{"formula": "CaNiGe2", "sg": "Cmcm", "xc": "r2SCAN", "incompressibility [GPa]": 85}
{"formula": "orthorhombic Pt2MnO6", "sg": "Pnnm", "xc": "r2SCAN+U", "incompressibility [GPa]": 223}
{"formula": "monoclinic Rh2Ni18O21", "sg": "C2/m", "xc": "r2SCAN+U", "incompressibility [GPa]": 204}
{"formula": "tetragonal Ga6PtK", "sg": "P4/mmm", "xc": "PBEsol", "incompressibility [GPa]": 64}